DFT results

RPBE predicts that rock salt lutetium monosulfide (remark: not checked against measurements; the phonons aren't converged) has a product ρλ of resistivity and mean free path (constant mean free path) of 9.72 ×10⁻¹⁶ Ω m².
r²SCAN+rVV10 predicts that a free-standing (010) film of 5 cation layers cut from monoclinic (P21/c) Hf0.5Zr0.5O2 (Hf and Zr in alternate planes, bare) (remark: not checked against measurements; it may have no barrier to the lower form; only metastable) has a surface energy (mean of both faces) of 2.1 J/m2, an energy relative to the bulk monoclinic (P21/c) phase of 680.4 meV per cation, an energy above the lowest structure found for this film of 120 meV per cation and a magnitude of the difference between its faces' vacuum levels of 0.18 eV.